Task: estimate the PET-OMat-S (machine-learned potential) result for Zr3In2Ga3 (P-6m2).
Answer: second-order elastic constant C44 37.84 GPa

Task: estimate the DFT (PBE) result for MoReS4 (P-6m2).
Answer: density of states N(E) averaged over approximately E_F ± 0.2 eV 0.573 states/eV per atom

Task: estimate the PET-OMat-S (machine-learned potential) result for a 2D slab of MoTe₂ (-1.2% biaxial strain in its plane).
Answer: frequency of the lowest Γ-point optical mode (negative values denote imaginary frequencies) 114.9 cm⁻¹

Task: estimate the rVV10 result for zinc-blende CdSe (F4̄3m) (+1% uniaxial strain along [110]).
Answer: total energy per atom referenced to zero strain 0.285 meV/atom and σ_uniaxial (tensile > 0) 0.366 GPa

Q: What does SevenNet-0+D3(BJ) (machine-learned potential) give for LaYAl₂O₆ (I4̄2m) (-1.6% uniaxial strain along [100])?
A: The mean atomic volume is 10.4 A^3/atom.

Q: What does DFT (PBEsol) give for InAlSb₂ (Cm) (+2% uniaxial strain along [001])?
A: The mean atomic volume is 32.1 A^3/atom.

Task: estimate the r2SCAN meta-GGA result for VSSe (P6̄m2) (on the lattice of MoSSe).
Answer: net magnetization 0.32 μB per atom

Q: What does DFT (PBEsol) give for Cu₃Ge (P6̄m2) (-1.5% biaxial strain in the (0001) plane) (remark: doubtful)?
A: The total energy per atom referenced to zero strain is 4.360 meV/atom.

Task: estimate the PET-MAD-S 1.6 (machine-learned potential) result for PbTiO₄ (Cmmm) (+1.2% biaxial strain in the (001) plane).
Answer: mean atomic volume 12.3 A^3/atom

Task: estimate the PBE+D3(BJ) result for InGaSe2 (P-6m2) (remark: without LO-TO splitting).
Answer: highest Γ-point phonon frequency 288 cm⁻¹

Q: What does PET-MAD-S 1.6 (machine-learned potential) give for LiTl (Fd3̄m) (on the lattice of LiCd)?
A: The second-order elastic constant C11 is 60.00 GPa, the second-order elastic constant C12 is 70.65 GPa and the second-order elastic constant C44 is 22.59 GPa.

Task: estimate the GFN1-xTB (tight binding) result for InGaN₂ (P3m1).
Answer: mean atomic volume 15.0 A^3/atom

Q: What does r2SCAN+D3(BJ) give for matlockite-type BiOBr (+0.75% uniaxial strain along [100])?
A: The total energy per atom referenced to zero strain is 0.317 meV/atom and the σ_uniaxial (tensile > 0) is 0.671 GPa.

Task: estimate the DFT (PBE) result for YPb₂TaO₆ (P4/mmm) (at 4 GPa).
Answer: lattice parameter a 4.182 Å, c-axis lattice parameter 8.357 Å, crystallographic density D_x 8.863 g/cm³, mean nearest-neighbour (NN) spacing 2.189 Å, minimum first-shell distance around Ta 1.935 Å and longest Ta bond length in the first coordination shell 2.091 Å

Q: What does DFT (PBE) give for Sc₃AlN₄ (C2/m)?
A: The conduction-band effective mass is 0.29 m_0.

Task: estimate the DFT (PBE) result for Sr₂ZrTiO₆ (I4/m) (-1.5% biaxial strain in the (110) plane).
Answer: c-axis lattice parameter 8.034 Å, crystallographic density D_x 5.282 g/cm³, mean nearest-neighbour (NN) spacing 2.103 Å, minimum first-shell distance around Zr 2.068 Å, longest Zr bond length in the first coordination shell 2.110 Å and ε_⊥ (normal to the (110) plane) 0.970 %